First-principles data

A (010)-oriented surface of BaLaAu (space group Cmcm) was studied in DFT-PBE, where its workfunction equals 2.20 eV.
Within DFT-PBE, a (010)-oriented surface of BaSrAgGe2 (space group Cmcm) is found to have a workfunction of 1.87 eV.
A (001)-oriented surface of SrAuBi (space group P4/nmm) was studied in r²SCAN+rVV10, where its workfunction equals 2.97 eV.
A (101)-oriented surface of ThSi2-type BaGe2 was studied in DFT-PBE, where its workfunction equals 2.23 eV.
The (101) surface of LiBaPt (space group Pnma) was studied in DFT-r2SCAN, where its workfunction equals 2.09 eV.
Within DFT-r2SCAN, a (0001)-oriented surface of K2Pt7 (space group R-3m) is found to have a workfunction of 2.68 eV.
A (112)-oriented surface of Sr5Ge3 (space group I4/mcm) was studied in DFT-PBE, where its workfunction equals 2.25 eV.
A (103)-oriented surface of ThCu2Si2 (space group I4/mmm) was studied in r²SCAN+rVV10, where its workfunction equals 3.85 eV.